r²SCAN predicts that a Zn atom (bonded to 5 O; 3.12 Å from the defect) at interstitial H (charge -1; as H on metal; nearest metals Zn at 1.8 Å, Ga at 1.8 Å, In at 2.1 Å, In at 2.7 Å and Zn at 3.1 Å) in am-InGaZnO₄ (remark: not checked against measurements; a learned potential made the glass; usually not the lowest form at this charge; without the cell's charged background, about 0.2 eV higher per unit of positive charge; with the core hole its sign may differ) has an initial-state Zn 1s core-level binding energy shift relative to the Zn average in the defect-free film of -0.58 eV and a defect-induced initial-state shift in the Zn 1s binding energy of the same atom of -0.04 eV.